DFT results

Formula; Space group; Case; Method; Remark; Work function [eV]
Pd-Zn-In compound Pd6ZnIn5; C2/m; (010) surface, 6.8 Å film; r²SCAN; doubtful: the k-mesh, or the interpolation on it, may be too coarse; 4.42
Mn-Co-Pt-Ga compound MnCoPtGa; -; thin (110)-oriented layer, about 8 Å thick, with Ni for the outermost Co; SOGGA; -; 4.74
Zr-Al-Pb compound Zr5AlPb2; I4/mcm; (101) surface, 12.3 Å film; GGA-PBEsol; -; 3.70
titanium bismuth selenide TiBiSe2; P-6m2; (11-20) surface, 3.5 Å film; HSE; doubtful; 5.01
Ca2C2At; C2/c; (010) surface, 4.2 Å film; r²SCAN; -; 2.38
Sc-Nb-Pt-Sn compound ScNbPt2Sn2; Pmn2_1; (100) surface, 6.6 Å film; GGA-PBEsol; -; 4.26
Au-Cu compound AuCu2; I4/mmm; (110) surface, 4.3 Å film; HISS+SOC; -; 4.98
Pd-Au-Al compound Pd2Au6Al; -; thin (100)-oriented layer, about 14 Å thick (on the ordered crystal's own axes), with Cu for the outermost Au; vdW-DF3-opt2; -; 5.06